- amine-functionalized monoclinic HfO2(001) bearing 3.8 bridging NH2 and 3.8 bridging OH groups per square nanometer, surface Hf atom (bonded to 5 O and N, and to O of the adsorbate; 1.3 Å below the adsorbate-free surface's top heavy atom) beside intact adsorbed acetic acid, adsorbate coverage of 0.95 per nm²: r²SCAN ΔSCF on r²SCAN+rVV10 geometries (remark: its lab check passed, but had no case like this; the surface is metastable, as it has a lower form; at best metastable, as a reacted form is lower; a bond of the surface opens; less sure for a transition metal in a compound) Hf 4f7/2 core-level shift with respect to the substrate line -0.08 eV, ΔBE_initial(Hf 4f7/2) vs. substrate peak -0.23 eV, final-state contribution to the Hf 4f7/2 core-level shift relative to the substrate peak 0.15 eV